When ordered Hg0.25Cd0.75Te [I-42m, #121] is calculated with MPB, on r2SCAN with the gap of HSE06, the smallest distance between the centers of two waveguides for 1550 nm light is 1259 nm.

When Cs2In6Ge3Te14 [P-3m1] is calculated with MPB, on r2SCAN with the gap of HSE06, the smallest distance between the centers of two waveguides for 1550 nm light is 1392 nm.